- N dangling bond backed by two Si, with the N replaced by Se, near the interface of Si3N4 on polar GaN, 2.5 Å inside the a-Si3N4 layer, measured from interface 2 with the N-face (000-1) of GaN: HISS (remark: one site in one model; shallow levels aren't counted) equilibrium trap charge state with the Fermi level at E_v of GaN 2 e, stable defect charge state at E_F = E_C of GaN 0.00 e